DFT results

Crystal	Symmetry	Case	Theory	Remark	Result
monoclinic ZrO2	P21/c	C on O's site next to Mg on Zr's site, in its lowest form at each charge	HSE06 hybrid DFT	not checked against measurements	relaxation volume (charge 0) 0.6 Å³
diamond-cubic Ge	Fd-3m	Al on Ge's site next to interstitial F, in its lowest form at each charge	HSE06 hybrid DFT	-	relaxation volume (charge 0) 18.6 Å³; slope of the formation energy with tensile biaxial strain in the (001) plane (charge 0) -109 meV/%; slope of the formation energy with tensile strain under uniaxial stress along [110] (charge 0, minimum over orientations) -83 meV/%; slope of the formation energy with tensile strain under uniaxial stress along [110] (charge 0, maximum over orientations) -24 meV/%
HfO2	Pca21	Al on Hf's site next to Ti on Hf's site, in its lowest form at each charge	DD-r²SCAN	the pair may not be bound; not checked against measurements	relaxation volume (charge -3, Fermi level at the valence band top) 3.7 Å³; relaxation volume (charge -3, Fermi level at the conduction band bottom) -1.8 Å³
alpha-quartz SiO2	P3221	As on Si's site next to Ga on Si's site, in its lowest form at each charge	HSEsol	not checked against measurements	relaxation volume (charge +1, Fermi level at the valence band top) 0.3 Å³; relaxation volume (charge +1, Fermi level at the conduction band bottom) 17.0 Å³